DFT results

Task: estimate the r²SCAN result for Mg2RhN2 (I4/mmm, #139).
Answer: calculated bandgap energy 0.00 eV

Task: estimate the r²SCAN result for Lu15IrO24 (C2, #5).
Answer: magnetic moment 0.00 μB/atom

Task: estimate the r²SCAN result for V17Si40 (P1, #1) (remark: the magnetic order is undecided).
Answer: magnetic moment 0.03 μB/atom

Q: What does r²SCAN give for Ti23S25 (Pm) (remark: the magnetic order is undecided)?
A: The magnetic moment is 0.03 μB/atom.

Task: estimate the r²SCAN result for ordered TiOs2Sn0.5Si0.5 (P4/mmm, #123).
Answer: magnetic moment 0.00 μB/atom

Task: estimate the r²SCAN result for hexagonal dinickel silicide.
Answer: mass per unit volume 7.57 g/cc, E_hull (compound itself excluded from the hull) 50 meV per atom, cohesive energy (E_coh) 5.12 eV/atom and electronic DOS g(EF) 0.56 per eV per atom
Experiment gives it a density of 7.91 g/cm³ (θ, hexagonal, high-temperature).

Task: estimate the HSE06 result for Lu16NiTi15O56 (R-3m).
Answer: calculated bandgap energy 3.05 eV

Task: estimate the r²SCAN result for the (010) surface of PbSm2ZrO7 (P2/c).
Answer: surface energy 1.13 J/m2

Task: estimate the r²SCAN result for La3CoGa2 (P4/mmm, #123).
Answer: magnetic moment 0.00 μB/atom

Task: estimate the r²SCAN result for PbMg15Te16 (I-43m, #217).
Answer: V/N 34.5 Å3/atom

Q: What does r²SCAN give for the Fe3Pt(111) surface (Pm-3n, #223)?
A: The surface energy is 2.32 J/m2.

Task: estimate the r²SCAN+D4 result for BiRh2Te3 (P-3m1, #164).
Answer: magnetic moment 0.00 μB/atom

Q: What does r²SCAN+rVV10 give for Mg5Zn2As2Te4 (P-3m1, #164)?
A: The V/N is 23.1 Å3/atom.

Task: estimate the HSE06 result for β-gallium sesquiselenide (Cc, #9).
Answer: calculated bandgap energy 2.11 eV
In the lab, Ga2Se3 (Cc) shows a band gap of 2.04 eV (β, 77 K, indirect, electroabsorption).

Task: estimate the HSE06 result for BaThO3 (Pnma).
Answer: calculated bandgap energy 5.54 eV

Task: estimate the r²SCAN result for Y2Ru3Ir (R-3m) (remark: the magnetic order is undecided).
Answer: maximum local moment m_max 0.27 Bohr magnetons, magnetization 0.00 T, Fermi-level spin polarization magnitude 0.00 % and energy gain of the FM state over the most stable alternative spin configuration -1 meV per magnetic atom

Task: estimate the r²SCAN result for yttrium cyanamide (C2/m, #12).
Answer: mass per unit volume 3.53 g/cc, E_hull (compound itself excluded from the hull) -216 meV per atom and cohesive energy (E_coh) 6.37 eV/atom

Q: What does r²SCAN+rVV10 give for GaAlS3 (R3m, #160)?
A: The interlayer slip barrier per unit area is 1.99 meV Å⁻².

Q: What does r²SCANh give for PbY5Al12N18 (Pm, #6) (no spin)?
A: The enthalpy of formation is -1.50 eV/atom.

Q: What does r²SCAN give for the Ta2WB2(111) surface (P4/mbm, #127)?
A: The surface energy is 3.71 J/m2.

Task: estimate the r²SCAN result for the NaSr4O4F(310) surface (I4/m, #87).
Answer: surface energy 0.57 J/m2

Task: estimate the HSE06 with spin-orbit coupling result for orthorhombic Cu4SnS4.
Answer: calculated bandgap energy 0.58 eV
When it is measured, the band gap is 0.92 eV.

Q: What does r²SCAN give for InAlF6 (Fm-3m)?
A: The magnetic moment is 0.00 μB/atom.

Task: estimate the r²SCAN result for the MnPdGe(110) surface (Ima2, #46).
Answer: surface energy 1.15 J/m2

Q: What does HSE06 give for ordered Mg0.75Cd0.25B4 (Pm, #6)?
A: The calculated bandgap energy is 0.46 eV.

Q: What does r²SCAN give for the monoclinic digallium trisulfide(100) surface (Cc, #9) (remark: may be polar)?
A: The surface energy is 0.58 J/m2.

Q: What does HSE06 give for ordered Ba0.75Sr2.25BiBr3 (Pmmm, #47)?
A: The V/N is 40.9 Å3/atom.

Task: estimate the r²SCAN result for the FeCu2Al2(105) surface (I4/mmm, #139).
Answer: surface energy 1.79 J/m2

Task: estimate the HSE06 result for LiMgAl3TiSi2O12 (P21, #4).
Answer: calculated minimum direct band gap 5.31 eV

Q: What does r²SCAN give for the LiScC(110) surface (F-43m, #216)?
A: The valence band maximum below the vacuum level is 3.21 eV.

Q: What does HSE06 give for NaBaMnAlS4 (I-4, #82) (elements: metals)?
A: The formation energy E_f of the most favorable swap defect between two different elements is 0.79 eV.

Task: estimate the r²SCAN+U result for CuNiVO4 (Cmcm).
Answer: elastic shear modulus 54 GPa and Young modulus 144 GPa